{"formula": "CH3CH2I on Ru(0001) at an initial Cp coverage of 1.9 nm⁻²", "case": "1.59 nm² cell", "xc": "r2SCAN+rVV10//rev-vdW-DF2", "remark": "the same calculation in rev-vdW-DF2 missed its lab check on clean surfaces", "adsorption energy, with more negative values meaning stronger binding [eV]": -1.45}
{"formula": "ZnO (P63mc) with V on 6.25% of the Zn sites (2.6×10²¹ cm⁻³)", "case": "periodic array of neutral dopants, at the undoped r2SCAN lattice, no spin-orbit coupling", "xc": "LAK on r2SCAN geometries", "remark": "the same calculation in HSE06 missed its lab check; the Fermi level is uncertain", "Fermi level position above the VBM [eV]": 3.117, "optical band gap widening [eV]": 1.869}
{"formula": "ZrO2(-111) (monoclinic, fluorinated surface, 18.0 F/nm²)", "case": "ligand transfer F* + AlCl(CH3)2 → CH3* + AlFCl(CH3), which hands CH3 to a top Zr atom (originally bonded to 5 F and 3 O; already with 1 CH3 in place of as many F), 1.33 nm² cell", "xc": "r2SCAN+rVV10", "remark": "the starting surface has a lower form; the surface is metastable, as it has a lower form", "zero-point correction to the adsorption energy before reaction [eV]": 0.06, "zero-point energy correction to the reaction energy, from separated reactants to separated products [eV]": 0.04}
{"formula": "Re_2 cluster on monolayer MoTe2", "case": "lowest form found, unreacted with the surface", "xc": "r2SCAN+rVV10", "remark": "this method missed its lab check; rests on an intact structure that is metastable against reacting with the surface", "E_f/atom, referenced to the bulk metal [eV]": 5.11, "binding energy per atom relative to free atoms (positive = bound) [eV]": 2.85}
{"formula": "zinc-blende GaAs", "sg": "F-43m", "case": "Si_As–Zn_Ga, charge -1, spin 1/2, about C3v symmetry", "xc": "r2SCAN on HSE06 geometries", "total arsenic spin population [electrons]": 0.40, "total gallium spin population [electrons]": 0.12, "total silicon spin population [electrons]": 0.34, "total zinc spin population [electrons]": 0.13}
{"formula": "CH3CH2CH2CH* → CH3CH2CH2C* + H* on Al/Cu-terminated η2-CuAl(001) (axes b < c < a)", "xc": "RPBE//rev-vdW-DF2", "remark": "not checked against measurements", "energy of reaction with all species adsorbed separately [eV]": 0.67}
{"formula": "wurtzite ZnS with Cd on 41.7% of the cation sites", "case": "stress-free, one quasi-random Zn28Cd20S48 cell, lowest unconstrained path found for polarization reversal in 48 formula units", "xc": "r2SCAN+rVV10", "remark": "not checked against measurements", "polarization switching barrier [meV per formula unit]": 78.5}
{"formula": "ordered Hf0.5Zr0.5O2", "sg": "Pc", "case": "point defect Rh_Hf, polar orthorhombic phase, Hf and Zr in alternate (001) planes, charge 0, spin 1/2, about C1 symmetry, nucleus: O with 1 Rh at 2.07 Å, 2 Zr at 2.13 to 2.25 Å and 1 Hf at 2.35 Å, 2.07 Å from the atom with the most spin", "xc": "PBEsol on HSE06 geometries", "a_iso(¹⁷O) [MHz]": -18.9, "electron–nuclear dipolar coupling constant T for ¹⁷O (A∥ = A_iso + 2T) [MHz]": -15.1, "oxygen-17 quadrupole coupling constant (QCC) [MHz]": -4.36, "atomic spin population (Voronoi partitioning) [electrons]": 0.095}
{"formula": "the reaction TiCpCl3* + H* → TiCpCl2* + HCl* on Si-terminated C54-TiSi2(111) precovered with 13.9 H per nm²", "case": "1.36 nm² cell", "xc": "RPBE//rev-vdW-DF2", "remark": "the surface itself rearranges; may include a further rebuilding of the surface", "Ea relative to separately adsorbed reactants [eV]": 1.51}
{"formula": "amorphous multicomponent oxide with In, Ga and Zn cations in a mole ratio of 2:1:1", "case": "O atom (bonded to 2 In and 1 Ga; 3.79 Å from the defect) at interstitial H (charge -1; as a hydroxyl; nearest metals Zn at 2.4 Å, Zn at 2.4 Å, Ga at 2.8 Å, In at 2.9 Å and Ga at 3.0 Å)", "xc": "r²SCAN", "remark": "not checked against measurements; a learned potential made the glass; it may ionize in a larger cell; metals trap two of the electrons, and in HSE06 such forms are almost never as stable as charge +1; without the cell's charged background, about 0.2 eV higher per unit of positive charge; with the core hole its sign may differ", "initial-state O 1s core-level shift (CLS) from the mean O binding energy in the defect-free film [eV]": -0.43, "O 1s binding energy shift without final-state effects, relative to the same atom in the absence of the defect [eV]": -0.14}
{"formula": "diamond cubic Si", "sg": "Fd-3m", "case": "Sr on Si's site, charge +1, 1 unpaired electron, Sr relaxed off the site, no free-carrier scattering, 1e20 defects/cm³", "xc": "r2SCAN + T-matrix and Boltzmann transport", "remark": "this method missed its lab check on dopants that give free carriers; leaves out scattering by the defect's spin or reorientation; rough, as its spin state depends on the k-points; rough, as an atom is too loosely held to be harmonic", "lattice thermal conductivity κL at 200 K [W/(m K)]": 59.1, "lattice thermal conductivity κL at 400 K [W/(m K)]": 38.3, "lattice thermal conductivity κL at 600 K [W/(m K)]": 29.7}
{"formula": "amorphous InGaZnO4 surface carrying 6.9 × 10¹⁴ OH/cm²", "case": "band of the rock of CH3 bonded to N (mixed with the umbrella of CH3 bonded to Si; the highest in wavenumber of 4 such; one mode per cell) at the reacting site before the step O-H* + O-SiMe2(NMe2)* → (O)2SiMe2* + HNMe2 (earlier: SiMe2(NMe2)2 binds at O-H and loses NMe2 as HNMe2), 1.2 nm² cell", "xc": "rev-vdW-DF2", "remark": "such values missed their lab check in r2SCAN+rVV10; one small patch, and a learned potential made the glass", "harmonic frequency [1/cm]": 1230}
{"formula": "gaseous CrO2(NEtMe)2", "case": "name: bis(ethylmethylamido)dioxochromium", "xc": "binary-encounter-Bethe (BEB) theory on G0W0 levels//ωB97X-D3(BJ)", "remark": "not checked against measurements", "electron-impact ionisation rate coefficient for Maxwellian electrons at kT = 2 eV [m³/s]": 7e-16, "electron-impact ionisation rate coefficient for Maxwellian electrons at kT = 3 eV [m³/s]": 5.4e-15, "electron-impact ionisation rate coefficient for Maxwellian electrons at kT = 5 eV [m³/s]": 3.5e-14, "electron-impact ionisation rate coefficient for Maxwellian electrons at kT = 10 eV [m³/s]": 1.9e-13}
{"formula": "Mg in place of one Ni atom 2.0 Å below the ferromagnetic Ni(111) surface", "xc": "BEEF-vdW on rescaled rev-vdW-DF2 geometries", "remark": "the same calculation in rev-vdW-DF2 missed its lab check on pure metals", "substitution energy of Mg for Ni relative to solid Mg and ferromagnetic bulk Ni [eV]": -0.29, "seg. energy (ref. like site at depth 4.0 Å, negative favors this site) [eV]": -0.14}
{"formula": "wurtzite AlN", "sg": "P63mc", "case": "S_N–Si_Al, charge +1, spin 1/2, about Cs symmetry, nucleus: N with 1 Si at 1.77 Å and 3 Al at 1.91 to 1.94 Å, 1.77 Å from the atom with the most spin, mean of 2 alike", "xc": "PBEsol on HSE06 geometries", "¹⁴N isotropic hyperfine coupling constant [MHz]": 34.8, "¹⁴N dipolar HFCC A_dip (A∥ = A_iso + 2A_dip) [MHz]": 2.91, "quadrupolar coupling constant CQ for nitrogen-14 [MHz]": 0.94, "atomic spin population (Voronoi partitioning) [electrons]": 0.072}
{"formula": "zircon-type ZrSiO4", "case": "point defect Ba_Si", "xc": "r2SCAN with HSE06 band edges", "remark": "a further charge may be stable", "maximum stable charge state, q_max [e]": 3, "minimum stable charge state [e]": -2}